DFT results

Within DFT-r2SCAN, tetragonal FeAgZn₂ [No. 123] is found to have an interband part of Im ε(ω) at a photon energy of 0.5 eV of 90, an interband part of Im ε(ω) at a photon energy of 0.75 eV of 56, an interband part of Im ε(ω) at a photon energy of 1 eV of 31, an interband part of Im ε(ω) at a photon energy of 1.25 eV of 23, an interband part of Im ε(ω) at a photon energy of 1.5 eV of 21 and an interband part of Im ε(ω) at a photon energy of 2 eV of 23.
Within DFT-r2SCAN, hexagonal Ca₃AgIn₃Sn₂ [No. 189] is found to have an interband part of Im ε(ω) at a photon energy of 0.5 eV of 9.6, an interband part of Im ε(ω) at a photon energy of 0.75 eV of 13, an interband part of Im ε(ω) at a photon energy of 1 eV of 50, an interband part of Im ε(ω) at a photon energy of 1.25 eV of 43, an interband part of Im ε(ω) at a photon energy of 1.5 eV of 27 and an interband part of Im ε(ω) at a photon energy of 2 eV of 28.
tetragonal Ti₃Co₂Al [No. 123] was studied in DFT-r2SCAN, where its interband part of Im ε(ω) at a photon energy of 0.5 eV equals 50, its interband part of Im ε(ω) at a photon energy of 0.75 eV equals 39, its interband part of Im ε(ω) at a photon energy of 1 eV equals 29, its interband part of Im ε(ω) at a photon energy of 1.25 eV equals 25, its interband part of Im ε(ω) at a photon energy of 1.5 eV equals 21 and its interband part of Im ε(ω) at a photon energy of 2 eV equals 22.
beta-LaNiSb₃ was studied in DFT-r2SCAN, where its interband part of Im ε(ω) at a photon energy of 3 eV equals 13 and its interband part of Im ε(ω) at a photon energy of 5 eV equals 9.1.
orthorhombic SrCaPtAu [No. 38] was studied in DFT-r2SCAN, where its interband part of Im ε(ω) at a photon energy of 0.5 eV equals 14, its interband part of Im ε(ω) at a photon energy of 0.75 eV equals 9.5, its interband part of Im ε(ω) at a photon energy of 1 eV equals 12, its interband part of Im ε(ω) at a photon energy of 1.25 eV equals 6.5, its interband part of Im ε(ω) at a photon energy of 1.5 eV equals 9.8 and its interband part of Im ε(ω) at a photon energy of 2 eV equals 13.
Within DFT-r2SCAN, tetragonal CuAu₅ [No. 123] is found to have an interband part of Im ε(ω) at a photon energy of 0.5 eV of 13, an interband part of Im ε(ω) at a photon energy of 0.75 eV of 4.6, an interband part of Im ε(ω) at a photon energy of 1 eV of 2.2, an interband part of Im ε(ω) at a photon energy of 1.25 eV of 1.2, an interband part of Im ε(ω) at a photon energy of 1.5 eV of 0.81 and an interband part of Im ε(ω) at a photon energy of 2 eV of 3.9.
Within DFT-r2SCAN, tetragonal Pt₉Al₂Sn [No. 123] is found to have an interband part of Im ε(ω) at a photon energy of 0.5 eV of 24, an interband part of Im ε(ω) at a photon energy of 0.75 eV of 18, an interband part of Im ε(ω) at a photon energy of 1 eV of 25, an interband part of Im ε(ω) at a photon energy of 1.25 eV of 31, an interband part of Im ε(ω) at a photon energy of 1.5 eV of 36 and an interband part of Im ε(ω) at a photon energy of 2 eV of 43.
Within DFT-r2SCAN, tetragonal Sc₄AsSe₃ [No. 139] is found to have an interband part of Im ε(ω) at a photon energy of 3 eV of 4.9 and an interband part of Im ε(ω) at a photon energy of 5 eV of 8.7.
orthorhombic ZrOsSi [No. 62] was studied in DFT-r2SCAN, where its interband part of Im ε(ω) at a photon energy of 3 eV equals 17 and its interband part of Im ε(ω) at a photon energy of 5 eV equals 13.
AgGeTe2 [Pmn21] was studied in r2SCAN+rVV10, where its interband part of Im ε(ω) at a photon energy of 3 eV equals 8.6 and its interband part of Im ε(ω) at a photon energy of 5 eV equals 9.7.
PuCm2O6 [P-3m1] was studied in r2SCAN+U, where its interband part of Im ε(ω) at a photon energy of 0.5 eV equals 1.7, its interband part of Im ε(ω) at a photon energy of 0.75 eV equals 2.9, its interband part of Im ε(ω) at a photon energy of 1 eV equals 1.9, its interband part of Im ε(ω) at a photon energy of 1.25 eV equals 2.8, its interband part of Im ε(ω) at a photon energy of 1.5 eV equals 6.2 and its interband part of Im ε(ω) at a photon energy of 2 eV equals 4.5.
Within DFT-r2SCAN, Ba2RhPdGe [P4/nmm] is found to have an interband part of Im ε(ω) at a photon energy of 3 eV of 10 and an interband part of Im ε(ω) at a photon energy of 5 eV of 4.6.
orthorhombic La₃Ni₃Ga [No. 63] was studied in DFT-r2SCAN, where its interband part of Im ε(ω) at a photon energy of 3 eV equals 13 and its interband part of Im ε(ω) at a photon energy of 5 eV equals 5.9.
monoclinic Y₆TeSe₂S₃ [No. 12] was studied in DFT-r2SCAN, where its interband part of Im ε(ω) at a photon energy of 0.5 eV equals 77, its interband part of Im ε(ω) at a photon energy of 0.75 eV equals 37, its interband part of Im ε(ω) at a photon energy of 1 eV equals 13, its interband part of Im ε(ω) at a photon energy of 1.25 eV equals 9.9, its interband part of Im ε(ω) at a photon energy of 1.5 eV equals 13 and its interband part of Im ε(ω) at a photon energy of 2 eV equals 9.2.
Within DFT-r2SCAN, rhombohedral AgZnAl₂ [No. 160] is found to have an interband part of Im ε(ω) at a photon energy of 0.5 eV of 140, an interband part of Im ε(ω) at a photon energy of 0.75 eV of 126, an interband part of Im ε(ω) at a photon energy of 1 eV of 97, an interband part of Im ε(ω) at a photon energy of 1.25 eV of 80, an interband part of Im ε(ω) at a photon energy of 1.5 eV of 54 and an interband part of Im ε(ω) at a photon energy of 2 eV of 27.
Within DFT-r2SCAN, hexagonal Gd₂RuAl₃ [No. 194] is found to have an interband part of Im ε(ω) at a photon energy of 3 eV of 14 and an interband part of Im ε(ω) at a photon energy of 5 eV of 7.2.